We ran HSE06 on Bi at the Ti position (Bi(Ti)) (site 1 of 2) in hexagonal BaO₃Ti (1-in-6 replacement) and found that its computed largest energy gap near the Fermi level is 0.980 eV, its computed occupied-unoccupied gap is 0.827 eV, its total spin moment per cell is 1 μ_B and its largest local magnetic moment (spin contribution) is 0.229 μ_B. In the lab, undoped BaO3Ti (tetragonal, P4mm) shows a band gap of 3.3 eV.
We ran HSE06+D3(BJ) on Bi₄OSTe₄ (P2/m) and found that its computed energy gap is 0.45 eV.
When a slab model of the (110) surface of FePd₂Zn (around 8 Å in thickness) is calculated with vdW-DF-cx, the net magnetic moment μ is 0.84 Bohr magnetons per atom.
When a neutral Ba vacancy in BaZnIn6 (P4/mmm) (32-atom cell) is calculated with HSE06, the DOS within ~0.4 eV of E_F is 0.279 states/eV per atom.